Computed values

[r2SCAN molecular dynamics] rearranged form of amorphous Si3N4 with F and NH, one impact of a neutral 25 eV He atom, incident along the normal, on a line that passes 1.77 Å from H 0.7 Å above the top and 1.30 Å from N at the top, slab at 0 K, at the moment of the greatest force on the projectile (remark: one trajectory, not a mean; a learned potential made the glass): force on the projectile = 31.5 eV/Å, distance from the projectile to the nearest Si atom = 1.05 Å, depth of the projectile (below the host's highest atom, negative above it) = 0.72 Å, kinetic energy of the projectile = 9.66 eV
[r2SCAN molecular dynamics] reconstructed F-terminated amorphous SiO₂, one impact of a neutral 50 eV Ar atom, incidence along the surface normal, lateral distance 0.81 Å to an F at the top and 1.47 Å to a Si 1.3 Å below the top, slab temperature 0 K, at peak projectile force (remark: one trajectory, not a mean; a learned potential made the glass): force on the projectile = 40.9 eV/Å, distance from the projectile to the nearest F atom = 1.45 Å, depth of the projectile (below the host's highest atom, negative above it) = -0.80 Å
[r2SCAN molecular dynamics] unterminated amorphous InGaZnO₄, one impact of a neutral 15 eV Ar atom, incidence angle 0° from the normal, aiming point displaced 0.1 Å from the centre of the widest gap between the outermost atoms, closest approach of the incident line 1.13 Å to O 1.8 Å down and 1.83 Å to Zn 2.4 Å down from the top, substrate temperature 0 K, at the moment of largest force on the projectile (remark: one trajectory, not a mean; a learned potential made the glass): force on the projectile = 11.2 eV/Å, distance from the projectile to the nearest O atom = 1.90 Å, depth of the projectile (below the host's highest atom, negative above it) = 0.60 Å